| Crystal | System | Method | Remark | Result |
|---|---|---|---|---|
| free-standing TiO2 in the rutile structure (P42/mnm, (110) slab, thickness = 6 cation layers) | 2×1 surface cell, unpassivated surfaces, 1 Ta_Ti and 1 N_O co-doping per 38 Å² supercell, dopants in the first (outermost) cation layer | PBEsol on r2SCAN+rVV10 geometries | not checked against measurements | solution energy (taking up monoclinic TaON and giving off rutile TiO2) 0.335 eV per Ta; change on doping in the vacuum-level step (face near the dopants minus far face) -0.24 eV |
| M-phase (P21/c) Hf0.5Zr0.5O2 (-111) film with 6 layers of metal ions and vacuum on both sides | Hf and Zr in alternate planes, bare, doped with 1 Ta for Hf and 1 N for O per 44 Å² cell, dopants in the outermost cation layer | r2SCAN on r2SCAN+rVV10 geometries | not checked against measurements | solution energy (taking up monoclinic TaON and giving off monoclinic HfO2) 0.028 eV per Ta; change on doping in the vacuum-level step (face near the dopants minus far face) -0.26 eV |